Calculated properties

Within r²SCAN+rVV10, BaCu₂GeSe₄ (P3₁21) is found to have a crystal density of 5.51 g cm⁻³, an energy relative to competing phases of 10 meV per atom and a cohesive energy of the solid of 4.01 eV per atom. Experimentally, BaCu2GeSe4 (trigonal, P31) has a density of 5.462 g/cm³ (single crystal, from X-ray cell).
Ho4C2As (Cmcm) was studied in DFT-r2SCAN, where its crystal density equals 9.09 g cm⁻³, its energy relative to competing phases equals -13 meV per atom and its Fermi-level density of states equals 0.17 per eV per atom.